Calculated properties

rutile GeO2 [#136], missing oxygen atom, charge +1, spin 1/2, about C2v symmetry, nucleus: Ge with 6 O at 1.87 to 1.91 Å, 3.42 Å from the atom with the most spin, mean of 4 alike by r²SCAN on HSE06 geometries (remark: this charge is never the stable one) -> CQ(⁷³Ge) 15.6 MHz, integrated spin magnetization in the atom's Voronoi volume 0.004 electrons